Q: What does DFT-r2SCAN give for HfRhPdAg (space group Pmmm, #47)?
A: The ΔEf is -0.63 eV/atom.

Q: What does r2SCAN+rVV10 give for L12 TaRh3?
A: The density of states within about 0.4 eV of the Fermi energy is 0.545 states/eV per atom.